[r2SCAN+rVV10] bare Pd(111) surface, surface Pd atom (bonded to 9 Pd, and to C of the adsorbate; 0.2 Å above the adsorbate-free surface's top heavy atom) beside intact adsorbed Mo(CO)6, coverage 0.95 per nm² (remark: at best metastable, as a reacted form is lower): shortest bond length Pd-Pd = 2.74 Å, longest bond length Pd-Pd = 2.89 Å, bond length Pd-C (to the adsorbate) = 2.07 Å